{"formula": "RhCu", "sg": "R-3m", "xc": "DFT (r2SCAN)", "room-temperature resistivity [micro-ohm cm]": 9.9}
{"formula": "hexagonal Zr3N", "sg": "P6_322", "xc": "DFT (PBEsol)", "room-temperature resistivity [micro-ohm cm]": 51.7}